Computed values

We ran a constant relaxation time in r²SCAN with spin-orbit coupling on cubic erbium copper antimonide Er$_{3}$Cu$_{3}$Sb$_{4}$ (space group I-43d) (temperature: 300, doping: 20) and found that its Seebeck coefficient at 300 K and an electron concentration of 10²⁰ cm⁻³ in the constant relaxation time approximation is -61 uV/K and its p-type Seebeck coefficient S (CRTA, p = 10²⁰ cm⁻³, T = 300 K) is 170 uV/K.
When HfNiGe (space group Pnma) (temperature: 300, doping: 20) is calculated with a constant relaxation time in r²SCAN with spin-orbit coupling, the Seebeck coefficient at 300 K and an electron concentration of 10²⁰ cm⁻³ in the constant relaxation time approximation is -49 uV/K and the p-type Seebeck coefficient S (CRTA, p = 10²⁰ cm⁻³, T = 300 K) is -30 uV/K.
When chalcopyrite BeGeAs$_{2}$ (temperature: 300, doping: 20) is calculated with a constant relaxation time in r²SCAN with spin-orbit coupling, the Seebeck coefficient at 300 K and an electron concentration of 10²⁰ cm⁻³ in the constant relaxation time approximation is -84 uV/K and the p-type Seebeck coefficient S (CRTA, p = 10²⁰ cm⁻³, T = 300 K) is 95 uV/K.
We ran a constant relaxation time in r²SCAN with spin-orbit coupling on cation-ordered wurtzite Zn$_{3}$WN$_{4}$ (temperature: 300, doping: 20) and found that its Seebeck coefficient at 300 K and an electron concentration of 10²⁰ cm⁻³ in the constant relaxation time approximation is -261 uV/K and its p-type Seebeck coefficient S (CRTA, p = 10²⁰ cm⁻³, T = 300 K) is 167 uV/K.
We ran a constant relaxation time in r²SCAN with spin-orbit coupling on hexagonal titanium molybdenum carbide Ti$_{4}$MoC$_{5}$ (space group P6$_{3}$/mmc) (temperature: 300, doping: 20) and found that its Seebeck coefficient at 300 K and an electron concentration of 10²⁰ cm⁻³ in the constant relaxation time approximation is -65 uV/K and its p-type Seebeck coefficient S (CRTA, p = 10²⁰ cm⁻³, T = 300 K) is -64 uV/K.